## ilmenite-type NaBiO3
r²SCAN results
calculated band gap: 1.72 eV
measured: band gap = 2.53 eV

## sodium titanium antimonide Na8TiSb4 (space group Fd-3m)
r²SCANh results
calculated band gap: 1.81 eV

## promethium molybdenum oxide Pm2Mo3O12 (space group C2/c)
HSE results
remark: 4f levels left out
calculated band gap: 5.08 eV

## Nd3AsSe3 (space group P213)
HSE results
remark: 4f levels left out
calculated band gap: 1.48 eV

## CuGa2PN4 (space group Pmn21)
DD-r²SCANH with spin-orbit coupling results
calculated band gap: 3.24 eV

## indium aluminum arsenide InAl2As3 (space group Cmc21)
G0W0 with spin-orbit coupling results
calculated band gap: 2.21 eV

## Li4Zn27TeO32 (space group P-4)
HSE results
calculated band gap: 1.69 eV

## GeSi4 (space group P41212)
HSE results
calculated band gap: 1.84 eV
measured: Si0.8Ge0.2 (alloy, amorphous): optical gap = 1.62 eV (film, hydrogenated (a-Si1-xGex:H), glow discharge)

## TlAgMgHgSe4 (space group I-4)
HSE results
calculated band gap: 0.62 eV

## Ti2TaP6TeO24 (space group R3), start: r²SCAN
GW (G₀W₀@r²SCAN) results
calculated band gap: 3.65 eV

## rubidium copper platinum sulfide RbCuPtS3 (space group P-31m)
r²SCAN results
calculated band gap: 0.93 eV

## MnSn2O6 (space group P42/mnm)
r²SCAN+U results
calculated band gap: 1.32 eV

## tantalum niobium oxide TaNbO4 (space group C2/m)
HSE results
calculated band gap: 0.84 eV

## Na8GdGa6Ge5O24(CH4)(BH4) (space group P2)
r²SCAN results
calculated band gap: 3.80 eV

## PdAl3F12 (space group P-1)
HSE results
calculated band gap: 2.92 eV

## Ti20S21 (space group Pmm2)
HSE results
calculated band gap: 0.00 eV